DFT results

At the HSE06 level, Ba3SiS5 in #140 shows a high-frequency dielectric constant ε∞ of 4.73, a RI of 2.17, a birefringence Δn of 0.017, an electronic zero-frequency reflectivity R(0) of 0.137 and an electronic dipole polarizability of 31.6 Å³ per formula unit.
At the HSE06 level, MgNb2S4 in Pnnm shows a high-frequency dielectric constant ε∞ of 11.6, a RI of 3.40, a birefringence Δn of 1.272, an electronic zero-frequency reflectivity R(0) of 0.298 and an electronic dipole polarizability of 23.6 Å³ per formula unit.
According to HSE06, BiCa3Sb in #59 has a high-frequency dielectric constant ε∞ of 9.38, a RI of 3.06, a birefringence Δn of 0.126, an electronic zero-frequency reflectivity R(0) of 0.258 and an electronic dipole polarizability of 29.3 Å³ per formula unit.
At the HSE06 level, calcium pyroantimonate in #74 shows a high-frequency dielectric constant ε∞ of 3.50, a RI of 1.87, a birefringence Δn of 0.018, an electronic zero-frequency reflectivity R(0) of 0.092 and an electronic dipole polarizability of 15.2 Å³ per formula unit.
As measured, AlSb (F-43m) has an electronic permittivity of 9.88 (cubic) and a refractive index of 3.4 (zincblende, 300 K). At the r2SCAN and r2SCAN+rVV10 level, AlSb in F-43m shows a high-frequency dielectric constant ε∞ of 10.2, an ionic dielectric constant ε_ion of 1.29, a RI of 3.19, a birefringence Δn of 0.000, an electronic zero-frequency reflectivity R(0) of 0.273 and an electronic dipole polarizability of 10.5 Å³ per formula unit.
According to r2SCAN, BaAg2S2 in P-3m1 has a high-frequency dielectric constant ε∞ of 6.42, an ionic dielectric constant ε_ion of 8.63, a RI of 2.53, a birefringence Δn of 0.023, an electronic zero-frequency reflectivity R(0) of 0.188 and an electronic dipole polarizability of 18.5 Å³ per formula unit.
According to PBEsol+U, nickel tungsten oxide in #13 has a high-frequency dielectric constant ε∞ of 5.44, an ionic dielectric constant ε_ion of 9.83, a RI of 2.33, a birefringence Δn of 0.145, an electronic zero-frequency reflectivity R(0) of 0.160 and an electronic dipole polarizability of 9.17 Å³ per formula unit.
At the HSE06 level, Mo2TiSr3O9 in #5 shows a high-frequency dielectric constant ε∞ of 8.11, a RI of 2.85, a birefringence Δn of 0.580, an electronic zero-frequency reflectivity R(0) of 0.231 and an electronic dipole polarizability of 31.8 Å³ per formula unit.
According to r2SCAN, W2ScCuO8 in #2 has a high-frequency dielectric constant ε∞ of 5.88, a RI of 2.42, a birefringence Δn of 0.442, an electronic zero-frequency reflectivity R(0) of 0.173, an electronic dipole polarizability of 21.1 Å³ per formula unit and a highest LO frequency of the IR-active modes of 911 cm-1.
At the r2SCAN+rVV10 and HSE06 level, Ni(SCN)2 in C2/m shows a high-frequency dielectric constant ε∞ of 4.15, an ionic dielectric constant ε_ion of 1.11, a RI of 2.04, a birefringence Δn of 0.576, an electronic zero-frequency reflectivity R(0) of 0.117 and an electronic dipole polarizability of 13.4 Å³ per formula unit.
According to r2SCAN and r2SCAN+rVV10, tripotassium phosphide in #194 has a high-frequency dielectric constant ε∞ of 5.80, an ionic dielectric constant ε_ion of 6.04, a RI of 2.41, a birefringence Δn of 0.176, an electronic zero-frequency reflectivity R(0) of 0.171 and an electronic dipole polarizability of 20.1 Å³ per formula unit.
At the PBEsol+U level, Li2EuSiO4 in P3121 shows a high-frequency dielectric constant ε∞ of 3.26, an ionic dielectric constant ε_ion of 5.78, a RI of 1.81, a birefringence Δn of 0.010, an electronic zero-frequency reflectivity R(0) of 0.082 and an electronic dipole polarizability of 9.22 Å³ per formula unit.
At the r2SCAN level, Sr4(CN2)N2 in Pnma shows a high-frequency dielectric constant ε∞ of 4.84, an ionic dielectric constant ε_ion of 13.8, a RI of 2.20, a birefringence Δn of 0.093, an electronic zero-frequency reflectivity R(0) of 0.140 and an electronic dipole polarizability of 22.6 Å³ per formula unit.
According to HSE06, Mg4As2O in #139 has a high-frequency dielectric constant ε∞ of 7.99, a RI of 2.83, a birefringence Δn of 0.016, an electronic zero-frequency reflectivity R(0) of 0.228 and an electronic dipole polarizability of 19.2 Å³ per formula unit.
At the r2SCAN level, InVO8Se2 in #6 (remark: has imaginary modes) shows a high-frequency dielectric constant ε∞ of 4.08, a RI of 2.02, a birefringence Δn of 0.434, an electronic zero-frequency reflectivity R(0) of 0.114, an electronic dipole polarizability of 20.4 Å³ per formula unit and a highest LO frequency of the IR-active modes of 1053 cm-1.
At the HSE06 level, silver bismuth sulphide in #166 shows a high-frequency dielectric constant ε∞ of 13.1, a RI of 3.62, a birefringence Δn of 0.471, an electronic zero-frequency reflectivity R(0) of 0.322 and an electronic dipole polarizability of 17.0 Å³ per formula unit.